DFT results

## bare (111) surface of Cu2O, ordered monolayer of the sulfonic acid C10H5F17O3S (R-SO3H → RSO3* + H*, R = 1H,1H,2H,2H-perfluorodecyl, H* on a surface anion), 3.23 molecules/nm², 1 per cell
r2SCAN+rVV10 on rev-vdW-DF2 geometries results
remark: not checked against measurements; a non-stoichiometric surface may be more stable; includes a rearrangement of the surface
SAM formation energy per molecule vs the unfunctionalized surface and gas-phase precursor (negative if exothermic): -3.25 eV

## bare α-Al2O3(0001), ordered monolayer of the phosphonic acid C8H19O3P (R-PO(OH)2 → RPO3H* + H*, R = octyl, H* on a surface anion), 3.41 molecules per nm², 2 per cell
BEEF-vdW on rev-vdW-DF2 geometries results
remark: not checked against measurements; protons moved, so the layer isn't quite the equation's product; includes a rearrangement of the surface
SAM formation energy per molecule vs the unfunctionalized surface and gas-phase precursor (negative if exothermic): -3.85 eV

## bare Cu(111) surface, ordered monolayer of the thiol C11H24S (R-SH → RS* + ½ H2, R = undecyl), 4.55 molecules/nm², 1 per cell
rev-vdW-DF2 results
remark: not checked against measurements; without the metal adatoms that real thiolates bind
SAM formation energy per molecule vs the unfunctionalized surface and gas-phase precursor (negative if exothermic): -1.97 eV
SAM formation energy per area vs the unfunctionalized surface and gas-phase precursor (favorable when negative): -9.0 eV/nm²

## pristine m-HfO2(001), ordered monolayer of the amine C6H7N (R-NH2 → RNH2*, R = phenyl), 2.53 molecules/nm², 2 per cell
optB88-vdW on rev-vdW-DF2 geometries results
remark: not checked against measurements; includes a rearrangement of the surface
SAM formation energy per molecule vs the unfunctionalized surface and gas-phase precursor (negative if exothermic): -1.97 eV

## bare Ru(0001) surface, ordered monolayer of the alcohol C8H18O (R-OH → RO* + ½ H2, R = octyl), 3.97 molecules/nm², 1 per cell
BEEF-vdW on rev-vdW-DF2 geometries results
remark: not checked against measurements
SAM formation energy per molecule vs the unfunctionalized surface and gas-phase precursor (negative if exothermic): -0.92 eV
bare-surface work function Φ_0: 5.23 eV

## bare Mo(110) surface, ordered monolayer of the sulfonic acid C8H18O3S (R-SO3H → RSO3* + ½ H2, R = octyl), 3.58 molecules/nm², 1 per cell
rev-vdW-DF2 results
remark: not checked against measurements
SAM formation energy per molecule vs the unfunctionalized surface and gas-phase precursor (negative if exothermic): -3.03 eV
SAM formation energy per area vs the unfunctionalized surface and gas-phase precursor (favorable when negative): -10.8 eV/nm²
bare-surface work function Φ_0: 4.86 eV